{"formula": "HgSnF6", "sg": "R-3", "xc": "r2SCAN+rVV10", "maximum zone-center phonon frequency without the nonanalytic correction [1/cm]": 591, "position of the strongest Raman peak between 120 and 400 cm⁻¹ [1/cm]": 265, "Raman efficiency of the most intense line between 120 and 400 cm⁻¹ [10⁻⁹ per cm and steradian]": 41.5, "total Raman scattering efficiency in the 120–400 cm⁻¹ range (excluding LO modes) [10⁻⁹ per cm and steradian]": 114.4, "integrated intensity of the strongest Raman peak between 120 and 400 cm⁻¹ relative to the whole spectrum [%]": 21}
{"formula": "KThNbO5", "sg": "P4/nmm", "xc": "r2SCAN meta-GGA", "maximum zone-center phonon frequency without the nonanalytic correction [1/cm]": 841, "position of the strongest Raman peak between 120 and 400 cm⁻¹ [1/cm]": 214, "Raman efficiency of the most intense line between 120 and 400 cm⁻¹ [10⁻⁹ per cm and steradian]": 54.2, "total Raman scattering efficiency in the 120–400 cm⁻¹ range (excluding LO modes) [10⁻⁹ per cm and steradian]": 124.5, "integrated intensity of the strongest Raman peak between 120 and 400 cm⁻¹ relative to the whole spectrum [%]": 11}
{"formula": "Lu(SeO3)F", "sg": "P21/m", "xc": "r2SCAN meta-GGA", "maximum zone-center phonon frequency without the nonanalytic correction [1/cm]": 870, "position of the strongest Raman peak between 120 and 400 cm⁻¹ [1/cm]": 266, "Raman efficiency of the most intense line between 120 and 400 cm⁻¹ [10⁻⁹ per cm and steradian]": 25.0, "total Raman scattering efficiency in the 120–400 cm⁻¹ range (excluding LO modes) [10⁻⁹ per cm and steradian]": 73.7, "integrated intensity of the dominant Raman line in the 120 to 400 cm⁻¹ window normalised to the sum over all lines above 50 cm⁻¹ (LO lines excluded) [%]": 6}
{"formula": "LaAu2In2", "sg": "P4/nmm", "xc": "r2SCAN meta-GGA", "maximum zone-center phonon frequency without the nonanalytic correction [1/cm]": 181, "min. optical phonon freq. [1/cm]": -28}